Simulation summary

formula, symmetry, case, theory, remark, result
amorphous indium-zinc oxide (1:2 In:Zn), -, "Zn atom (bonded to 4 O; 2.43 Å from the defect) at interstitial H (charge -1; as a hydroxyl; nearest metals Zn at 2.4 Å, Zn at 2.4 Å, Zn at 2.4 Å, Zn at 2.4 Å and In at 2.5 Å)", r²SCAN, "such values missed their lab check; a learned potential made the glass; it may ionize in a larger cell; metals trap two of the electrons, and in HSE06 such forms are almost never as stable as charge +1", quadrupole coupling C_Q of ⁶⁷Zn 21.8 MHz; field-gradient asymmetry η 0.50
interstitial O near the interface of amorphous HfO2 on amorphous InGa3Zn2O8, -, "0.0 Å into the amorphous HfO2 from interface 2, bonded to 2 O at charge +2, bonded to 2 Hf + 1 In + 1 Zn at charge -2", TASK, one site in one model; the defect moves or rebonds away from this site; its depth differs with its charge; the same calculation in HSE06 missed its lab check, effective correlation energy U (charge +1) 0.65 eV
amorphous InGaZnO4 (cooled at 3 K/ps), -, "O atom (bonded to 2 In and 1 Zn; 1.54 Å from the defect) at interstitial H (charge +1; as a hydroxyl; nearest metals Ga at 2.2 Å, Zn at 2.4 Å, Zn at 2.4 Å, Zn at 2.5 Å and In at 2.7 Å)", HSE06 on r²SCAN geometries, such values missed their lab check; a learned potential made the glass, quadrupole coupling C_Q of ¹⁷O 4.27 MHz
amorphous 2:3:1 indium-gallium-zinc oxide, -, "Ga atom (bonded to 4 O at 1.83 to 1.86 Å) (the higher in coupling of 2 such), pristine, quenched model 5", r²SCAN, such values missed their lab check; a learned potential made the glass, quadrupole coupling C_Q of ⁷¹Ga -9.0 MHz; field-gradient asymmetry η 0.67
the aqueous cleavage of the Si-N bond of Si(NH2)3-NH2 (a cluster model of silicon nitride) by HF2⁻ with NH4⁺, -, "3 further explicit waters, etchant at 1 mol/L, its parts already together, associative path", ωB97M-V/C-PCM//B3LYP-D4, this method missed its lab check, "Gibbs energy of the second transition state relative to the separated reactants (H transfer, 25 °C) -13.5 kJ/mol; Gibbs energy of the third intermediate relative to the separated reactants (adduct, 25 °C) -28.1 kJ/mol"
polar orthorhombic HfO2 (space group Pca2_1) with 6.25% of the cations replaced by Y and 6.25% by Nb, -, "(001) layer under equibiaxial strain of 0%, one Hf28Y2Nb2O64 special quasi-random cell, domain-wall-free polarization reversal through the tetragonal phase", GGA-PBEsol, the same calculation in r2SCAN+rVV10 missed its lab check; real films switch at far lower fields, intrinsic coercive field from the path's steepest slope (forward) 14.5 MV/cm; intrinsic coercive field from the path's steepest slope (backward) 15.5 MV/cm
"m-HfO2(-111) carrying 2.3 terminal OH/nm², 2.3 bridging OH/nm² and 2.3 H2O/nm²", -, "reaction O-H* + ZnEt2 → O-ZnEt* + C2H6 (first ligand exchange), surface supercell of 1.31 nm²", r²SCAN+rVV10, -, zero-point correction to the adsorption energy before reaction 0.01 eV
α-PbO2-type TiO2 with 1 B for Ti and 1 Ta for Ti in 16 formula units, -, "lowest arrangement found, stress-free, space group P1", r²SCAN+rVV10, not checked against measurements; the α-PbO2-type cell's phonons weren't tested, shortest lattice constant 4.574 Å; middle lattice constant 4.882 Å; longest lattice constant 5.494 Å; volume per formula unit 30.67 Å³; largest displacement from an ideal site 1.14 Å
bare TiN(100), -, "band of the Ti-Cl stretch of Cl bonded to Ti (one mode per cell) at the reacting site after the step HfCl4 → HfCl3* + Cl*, 1.2 nm² cell", r²SCAN+rVV10, "not checked against measurements; the product may have lower forms; less sure, as it couples to atoms that were held", "infrared intensity (per cell, field normal to the surface) 11 km/mol"
bare Pt(111), -, "ordered monolayer of the thiol C10H5F17S (R-SH → RS* + ½ H2, R = 1H,1H,2H,2H-perfluorodecyl), 3.75 molecules per nm², 1 per cell", rev-vdW-DF2, this kind of calculation missed its lab check, "monolayer thickness (from the uncoated surface's top atom to the molecules', not counting H) 15.5 Å"
reaction Ir(EtCp)(chd)* → Ir(cyclo[C(CHCH3)CHCHCHCH])(chd)* + H* on Ir(211) precovered with 1.6 (EtCp) per nm², -, "1.82 nm² cell, chd: 1,3-cyclohexadiene", RPBE//rev-vdW-DF2, "an adsorbate's ring lies on the surface, and has nearly left its metal; the reactant is unbound in this method, so this means little", activation barrier from the adsorbed reactant 1.20 eV
pristine Rh(111) slab, -, "band of the symmetric Rh-N stretch of NH2 bonded to two Rh (2 modes per cell) at the reacting site after the step N2H4 → NH2* + NH2* (N2H4 dissociates at its N-N bond), simulation cell of 1.0 nm²", GGA-PBEsol, the product may have lower forms, mean length of the stretching bonds 2.045 Å
"CH4* → CH3* + H* elementary reaction on Si-terminated IrSi ((011) facet, axes b < a < c) with an F precoverage of 10.2 per nm²", -, A = 1.57 nm², rev-vdW-DF2, this method missed its lab check on clean surfaces' barriers; the layer has a lower arrangement that the search missed; the surface itself rearranges; the layer rearranges into a lower form than its reference; the search may have missed a lower arrangement of the layer; may include a further rebuilding of the surface; a reactant or product has no intact minimum, "energy of the transition state relative to the gas-phase reactant 0.96 eV; energy of the transition state less that on the clean surface, both relative to the gas 0.04 eV"
a single Ti adatom at an A step (with a square microfacet) of Cu(111), -, -, transition-state theory on r²SCAN+rVV10, "this method missed its lab check on barriers; the adatom is metastable, as it's lower once it enters or rearranges the surface", rate per path of hopping along the step's foot (25 °C) 5.4e+09 s⁻¹; rate per path of hopping along the step's foot (100 °C) 1.7e+10 s⁻¹; rate per path of hopping along the step's foot (250 °C) 5.9e+10 s⁻¹
gaseous SiBr, -, name: bromosilylidyne radical, binary-encounter-Bethe (BEB) theory on G0W0 levels//ωB97X-D3(BJ), not checked against measurements, electron energy at the peak of the ionization cross section 54 eV
zirconium nitride (ZrN), Fm-3m, "interstitial B (B_i) diffusion, B replacing N at rest, the N atom kicked out, gas reference B2H6 and H2 at 1 bar each, dilute, no compounds formed", RPBE + harmonic transition-state theory on rescaled r²SCAN geometries and vibrations, not checked against measurements, log10 of the permeability in atoms/(m s) (100 °C) -50.4; log10 of the permeability in atoms/(m s) (400 °C) -15.5; log10 of the permeability in atoms/(m s) (800 °C) 0.8
amorphous 4:2:3 indium-gallium-zinc oxide, -, "Ga atom (neighbours O at 1.81, 1.84 and 1.90 Å; H at 1.59 Å; nearest metal Zn at 2.95 Å; 1.59 Å from the defect) at an O vacancy holding one H (charge -1; as H on metal; the missing O was bonded to 2 In and 1 Ga; nearest metals In at 1.8 Å, In at 1.8 Å, Ga at 2.1 Å, In at 3.1 Å and Ga at 3.2 Å)", r²SCAN ΔSCF, "not checked against measurements; a learned potential made the glass; it may ionize in a larger cell; metals trap two of the electrons, and in HSE06 such forms are almost never as stable as charge +1; without the cell's charged background, about 0.2 eV higher per unit of positive charge", core-level Ga 2p binding-energy shift (relative to its element's mean in the defect-free film) 0.17 eV
surface decomposition of SiI2OH* to SiIOH* + I* on the Si termination of Mo5Si3(110), -, -, harmonic transition-state theory on RPBE//rev-vdW-DF2, -, "log10 of the forward rate constant in s⁻¹ (200 °C) 8.9; log10 of the forward rate constant in s⁻¹ (300 °C) 9.5; log10 of the forward rate constant in s⁻¹ (400 °C) 9.9; log10 of the backward rate constant in s⁻¹ (300 °C, per site at unit coverages) 1.0"
4H-silicon carbide, -, "Pt_Si, 4H polytype, charge +1, spin 1/2, on the hexagonal site of Si, about Cs symmetry, nucleus: Si with 4 C at 1.87 to 1.90 Å, 3.14 Å from the atom with the most spin", HSE, the isotropic part lacks core polarization, isotropic ²⁹Si hyperfine coupling a -20.6 MHz; axial ²⁹Si hyperfine coupling b (A∥ = a + 2b) -1.53 MHz
(100) surface of β-ZrF4 with one ZrF4 unit added, -, "reaction Zr* + 4 F* + SiI4(g) → ZrF3I(g) + SiFI3(g) at the added Zr atom (originally bonded to 6 F), cell area 1.54 nm²", HSE06-D3(BJ)//r²SCAN+rVV10, r2SCAN+rVV10 missed its lab check on which materials etch, overall reaction energy per atom removed 1.49 eV
"acetone adsorbed on Si(111), with one H on each top Si atom", -, "not dissociated, surface concentration 0.87E14 cm-2", ωB97M-V//r²SCAN+rVV10, "not checked against measurements; at best metastable, as a reacted form is lower in r2SCAN+rVV10", adsorption energy (negative if bound) -0.28 eV
alpha-aluminum oxide, R-3c, "(Hf_Al–La_Al) defect complex, charge 0, spin 1/2, about C3 symmetry, nucleus: O with 3 Al at 1.84 to 1.98 Å and 1 Hf at 2.06 Å, 2.06 Å from the atom with the most spin, mean of 3 alike", DD-PBE0 on HSE06 geometries, -, isotropic ¹⁷O hyperfine coupling a 0.99 MHz; axial ¹⁷O hyperfine coupling b (A∥ = a + 2b) -2.58 MHz; quadrupole coupling eQVzz/h of ¹⁷O 2.59 MHz; net spin on the atom (in its Voronoi cell) 0.032 electrons
Mn substituting for Ni at the coincidence interface of Si-terminated NiSi2(111) with O-terminated α-quartz SiO2(0001), -, "on the most loosely packed Ni site, 0.88 nm²/solute, 7:4 matched surface cells, rotated 19.1°, SiO2 strained by 2.4%/2.4%", r²SCAN, "not checked against measurements; an idealized interface, with no sites tried inside the SiO2; the partner has distorted", segregation energy from a substitutional site in bulk NiSi2 (negative if bound) 1.15 eV
hydroxylated anatase TiO2(001) surface (4.7 terminal OH/nm²), -, "N atom (bonded to 2 C and Hf; one of 2 alike) of intact adsorbed Hf(NMe2)4, coverage 0.78 × 10¹⁴ cm⁻²", r²SCAN+rVV10, "the real surface's full reconstruction is left out; at best metastable, as a reacted form is lower", bond length N-C 1.45 Å; bond length N-Hf 2.05 Å; height above the adsorbate-free surface's top heavy atom 2.4 Å